First-principles data

| Compound | Symmetry | Method | Remark | Energy of formation [eV/atom] |
|---|---|---|---|---|
| PdNiIn3 | P-3m1 | rMS-RPBEl | doubtful: it includes the strain energy of another functional's geometry | -0.3 |
| V3CrRh20 | Fmm2 | HSE06 | - | -0.2 |
| Sr3PtAl3Sn2 | P-62m | MACE-MPA-0 (machine-learned potential) | - | -0.6 |
| TaNb3Pt5 | Imm2 | r2SCAN | - | -0.5 |